First-principles data

PBEsol gives CoNi$_2$Pt$_3$Cu$_6$ [C2/m] a mixing energy relative to CoPtCu$_2$ and NiPtCu$_2$ in the R-3m structure of 6.495 meV atom⁻¹, a polycrystalline Poisson's ratio ν (Hill average) of 0.326, a v$_L$ (polycrystal) of 5.000 km/s, a polycrystalline shear wave velocity of 2.540 km/s and a Debye temperature derived from elastic moduli of 367.1 K.
r2SCAN+rVV10 predicts that Co$_2$NiPt$_3$Cu$_6$ [C2/m] (remark: doubtful: it includes the strain energy of another functional's geometry) has a mixing energy relative to CoPtCu$_2$ and NiPtCu$_2$ in the R-3m structure of 8.599 meV atom⁻¹.